Task: estimate the PBE+D3(BJ) result for GaInS2 in #187 (+2% biaxial strain in (0001), no Poisson relaxation).
Answer: hole conductivity effective mass (directional harmonic mean) 0.321 m_e, E(ε) − E(0) 5.946 meV atom⁻¹ and avg. in-plane stress (+ = tension) 2.131 GPa

Task: estimate the PW91 result for β-N4Si3 ((10-10) biaxial strain, ε = +2%).
Answer: hole conductivity effective mass (directional harmonic mean) 0.987 m_e

Q: What does GGA-PBEsol give for GeO8Si2Ti in #156 (external pressure of 20 GPa) (remark: doubtful)?
A: The hole conductivity effective mass (directional harmonic mean) is 1.713 m_e.

Task: estimate the GGA-PBE result for Ge2MgN4Pb in #8 (external pressure of 8 GPa) (remark: doubtful).
Answer: hole conductivity effective mass (directional harmonic mean) 0.673 m_e